First-principles data

We ran r2SCAN on Pt$_{3}$CuAu$_{5}$ (space group #157) and found that its density is 18.74 g/cm³, its energy above competing phases is 44 meV/atom, its cohesive energy is 4.25 eV/atom and its states at Fermi level is 0.41 per eV per atom.
We ran r2SCAN+rVV10 on Li$_{6}$Mg$_{5}$Ni$_{14}$Cu$_{4}$Bi$_{16}$ (space group #166) and found that its density is 8.76 g/cm³, its cohesive energy is 3.33 eV/atom and its states at Fermi level is 0.381 per eV per atom.
We ran r2SCAN on CsCo20As6 (space group Cm) and found that its density is 6.83 g/cm³, its energy above competing phases is 165 meV/atom, its cohesive energy is 4.13 eV/atom and its states at Fermi level is 0.69 per eV per atom.
When Hf$_{3}$Au$_{2}$B$_{4}$ (space group #164) is calculated with r2SCAN, the density is 13.77 g/cm³, the energy above competing phases is 99 meV/atom, the cohesive energy is 6.45 eV/atom and the states at Fermi level is 0.31 per eV per atom.
When CsSrMnCrN$_{4}$ (space group #57) is calculated with PBEsol, the density is 4.92 g/cm³, the energy above competing phases is -1 meV/atom and the states at Fermi level is 0.18 per eV per atom.
We ran r2SCAN on Ba2ScIrO3 (space group Cmcm) and found that its density is 7.05 g/cm³, its energy above competing phases is 128 meV/atom, its cohesive energy is 5.95 eV/atom and its states at Fermi level is 0.14 per eV per atom.
When Be5Sb2Te4 (space group I41/amd) is calculated with r2SCAN+rVV10, the density is 5.16 g/cm³, the energy above competing phases is 22 meV/atom and the cohesive energy is 3.50 eV/atom.
We ran r2SCAN on Nb$_{4}$Mo$_{14}$Ru$_{2}$B$_{20}$H (space group #1) (ISPIN = 1) and found that its density is 8.42 g/cm³, its cohesive energy is 6.43 eV/atom and its states at Fermi level is 0.403 per eV per atom.
We ran r2SCAN+rVV10 on K$_{2}$Ga$_{6}$Sn$_{7}$Sb$_{4}$ (space group #216) and found that its density is 5.00 g/cm³ and its cohesive energy is 3.08 eV/atom.
When Ca$_{2}$AgSb (space group #225) is calculated with r2SCAN+rVV10, the density is 4.93 g/cm³, the energy above competing phases is 105 meV/atom, the cohesive energy is 3.36 eV/atom and the states at Fermi level is 0.04 per eV per atom.
When Mo$_{2}$OsAs$_{7}$ (space group #139) is calculated with r2SCAN+rVV10, the density is 8.86 g/cm³, the energy above competing phases is 50 meV/atom and the cohesive energy is 4.42 eV/atom.
We ran r2SCAN on Mg2CdZn2S5 (space group I-4m2) and found that its density is 3.44 g/cm³, its energy above competing phases is 25 meV/atom and its cohesive energy is 3.41 eV/atom.
When K$_{2}$B$_{3}$N$_{4}$H (space group #14) is calculated with r2SCAN, the density is 2.09 g/cm³, the energy above competing phases is -4 meV/atom and the cohesive energy is 5.13 eV/atom.
When RaBi2Te4 (space group Pnma) is calculated with r2SCAN+rVV10, the density is 7.27 g/cm³, the energy above competing phases is -6 meV/atom and the cohesive energy is 3.16 eV/atom.
We ran HSEsol on Cu11MgHg6Sn5BTe24 (space group P1) and found that its density is 6.70 g/cm³.
We ran HSE06 on Cu$_{2}$NiSn (space group #216) and found that its density is 9.26 g/cm³ and its energy above competing phases is 46 meV/atom.
We ran r2SCAN on Mg$_{4}$ScHf$_{3}$N$_{8}$ (space group #115) and found that its density is 7.40 g/cm³, its energy above competing phases is 60 meV/atom, its cohesive energy is 5.86 eV/atom and its states at Fermi level is 0.29 per eV per atom.
We ran r2SCAN on Zr$_{2}$Ga$_{3}$ (space group #43) and found that its density is 7.25 g/cm³, its energy above competing phases is -3 meV/atom, its cohesive energy is 4.66 eV/atom and its states at Fermi level is 0.46 per eV per atom.
We ran r2SCAN+D4 on BPO$_{4}$NH$_{3}$ (space group #143) and found that its density is 2.20 g/cm³ and its energy above competing phases is -8 meV/atom.
When Nb$_{11}$WB$_{12}$O (space group #38) (ISPIN = 1) is calculated with r2SCAN, the density is 7.98 g/cm³, the cohesive energy is 7.00 eV/atom and the states at Fermi level is 0.266 per eV per atom.
When In2SbSe2 (space group P-3m1) is calculated with r2SCAN+rVV10, the density is 5.47 g/cm³, the energy above competing phases is 16 meV/atom and the cohesive energy is 3.21 eV/atom.
When Os$_{2}$VGe (space group #225) is calculated with r2SCAN+rVV10, the density is 15.42 g/cm³, the energy above competing phases is 69 meV/atom, the cohesive energy is 6.68 eV/atom and the states at Fermi level is 0.53 per eV per atom.
When ZnV2O6 (C2) is measured, the density is 4.38 g/cm³ (single crystal, X-ray density). When brannerite-type ZnV$_{2}$O$_{6}$ (space group #12) is calculated with r2SCAN, the density is 4.36 g/cm³, the energy above competing phases is 5 meV/atom and the cohesive energy is 5.43 eV/atom.
As measured, LiYF4 (scheelite, I41/a) has a density of 3.99 g/cm³ (300 K). We ran r2SCAN on LiYF4 (space group Ia-3d) and found that its density is 3.78 g/cm³, its energy above competing phases is 122 meV/atom and its cohesive energy is 5.47 eV/atom.
We ran r2SCAN+rVV10 on LiGdZn2N16H32Cl8 (space group P2/m) and found that its density is 2.40 g/cm³, its energy above competing phases is 151 meV/atom and its cohesive energy is 3.41 eV/atom.
When KNaSi2 (space group I41/acd) is calculated with r2SCAN, the density is 1.86 g/cm³, the energy above competing phases is 72 meV/atom and the cohesive energy is 2.86 eV/atom.
We ran r2SCAN on CaCu(PO4)(OH) (space group P212121) and found that its density is 3.84 g/cm³, its energy above competing phases is -1 meV/atom and its cohesive energy is 5.07 eV/atom.
When LiTlMg2Zn4S8 (space group P-4) is calculated with r2SCAN+rVV10, the density is 3.84 g/cm³, the energy above competing phases is 25 meV/atom and the cohesive energy is 3.51 eV/atom.
When FeSb$_{8}$(BF$_{4}$)$_{7}$F$_{36}$ (space group #6) is calculated with r2SCAN+rVV10, the density is 3.77 g/cm³, the energy above competing phases is 44 meV/atom and the cohesive energy is 4.21 eV/atom.
We ran r2SCAN on Ga$_{15}$Si$_{2}$N$_{15}$ (space group #160) and found that its density is 5.76 g/cm³, its energy above competing phases is 160 meV/atom and its cohesive energy is 4.40 eV/atom.
We ran r2SCAN on Al$_{8}$Mo$_{11}$ReN$_{24}$ (space group #38) and found that its density is 7.01 g/cm³, its energy above competing phases is 18 meV/atom, its cohesive energy is 5.77 eV/atom and its states at Fermi level is 0.10 per eV per atom.
We ran r2SCAN on Zr$_{6}$Os$_{4}$Hg$_{3}$ (space group #139) and found that its density is 12.69 g/cm³, its energy above competing phases is 29 meV/atom, its cohesive energy is 5.66 eV/atom and its states at Fermi level is 0.56 per eV per atom.